First-principles data

Crystal & System & Theory & Remark & Harmonic normal-mode frequency [cm^-1] & Harmonic vibrational frequency upon H-to-D isotopic substitution [cm^-1] \\
\hline
α-cristobalite SiO$_{2}$(101) slab bearing 4.9 single silanols (≡Si-OH) per square nanometer of surface & band of the O-H stretch of hydrogen-bonded OH bonded to Si (the lower in wavenumber of 2 such; one mode per cell) at the reacting site after the step O-Hf(C5H5)(NMe2)2* → O-HfH(C5H5)(NMe2)* + MeN=CH2 (earlier: HfCp(NMe2)3 binds at O-H and loses NMe2 as HNMe2), 1.6 nm² supercell & r2SCAN+rVV10 & such values missed their lab check in r2SCAN+rVV10; the product may have lower forms & 3459 & 2524 \\